P interface diffusion at the Rh(111) ∥ α-quartz SiO₂(0001) CSL interface (O-terminated), surface cell ratio 13:4, misorientation 13.9°, ε1 = -1.5% and ε2 = -1.5% in SiO₂ | PBEsol (remark: the same calculation in r2SCAN missed its lab check; an idealized interface) | Em of the P–vacancy complex on Rh sites, ∥ [-101] 1.73 eV | Em of the P–vacancy complex on Rh sites, ∥ [1-21] 1.73 eV